Computed values

We ran BLYP on a rhombohedral Y4RuIr2(10-11) slab (space group R-3m) (8.1 Å film) and found that its work function is 1.8 eV. We ran TASK on Sb2SSe2 (space group R-3m) and found that its hole mass (harmonic mean over directions) is 0.254 m_e. We ran vdW-DF-cx on a W substitutional on Ni in B2 nickel monoaluminide (space group Pm-3m) (1 in 16) and found that its density of states within about 0.4 eV of the Fermi level is 0.481 states/eV per atom. When neutral Cu on the Ag site in trigonal Ag2CuAl9 (space group P-3) (36-atom cell) is calculated with r²SCAN, the mean outward shift of the defect site's first shell of neighbours is -0.056 Å and the largest shift of a host atom is 0.084 Å.